Computed values

Calculations on a surface Al atom (bonded to 5 O; 0.7 Å below the adsorbate-free surface's top heavy atom) beside reacted InMe3 (split into CH3In (on O) and 2 × CH3 (on Al)) on bare α-Al2O3(0001) (coverage 0.73 per nm²) with r2SCAN+rVV10 (remark: other products may be lower) yield a smallest bonded Al–O distance of 1.72 Å and a longest Al–O bond length of 2.14 Å.